Computed values

When the (001) surface of RuGeSi in P4/nmm (10.7 Å film) is calculated with r2SCAN (remark: doubtful), the WF is 4.75 eV. We ran HSE06 on the (110) surface of Rb2LaOsO6 in Fm-3m (6.0 Å film) and found that its WF is 3.57 eV. We ran r2SCAN on the (11-20) surface of Mg4Pt2GaGe in P-6m2 (6.5 Å film) and found that its WF is 4.12 eV. When the (100) facet of SrZn3 in #12 (15.2 Å film) is calculated with r²SCAN+rVV10, the WF is 3.03 eV. When the (10-10) surface of Fe7Co2 in P-3m1 (6.9 Å film) is calculated with HSE03, the WF is 4.17 eV. When the (110) facet of MgNbCo2 in #123 (6.4 Å film) is calculated with r2SCAN (remark: doubtful), the WF is 4.32 eV. We ran HSE06 on the (110) facet of V8Ir in #139 (18.8 Å film) and found that its WF is 4.95 eV. When the (110) facet of CsCl-type LaAg in #221 (13.3 Å film) is calculated with r2SCAN, the WF is 2.86 eV. We ran HISS on the (10-11) facet of Nb6Cu7 in #166 (4.2 Å film) and found that its WF is 3.96 eV. We ran PBEsol on the (110) surface of VO2 in Cmcm (14.0 Å film) and found that its WF is 4.55 eV. In experiments on VO2 (P21/c), the work function is 4.81 eV. When the (100) facet of SrRu2GeAs in #107 (8.5 Å film) is calculated with r²SCAN+rVV10, the WF is 4.01 eV. We ran SG4 on a (001) slab of Ca4LaSe5 (about 15 Å thick ({100} on the underlying cubic axes), with Zn for the outermost Ca) (remark: doubtful) and found that its WF is 5.16 eV. When the (100) facet of MgNi2P2 in #139 (5.7 Å film) is calculated with HSE06, the WF is 4.46 eV. When a two-dimensional (2D) nanosheet of FeNb2S6 is calculated with PBEsol, the WF is 5.64 eV. We ran r2SCAN on the (100) facet of Ag3Cu in #129 (8.5 Å film) and found that its WF is 4.23 eV. When the (100) facet of Ni4Cu3Zn in #139 (5.9 Å film) is calculated with PBEsol, the WF is 5.06 eV.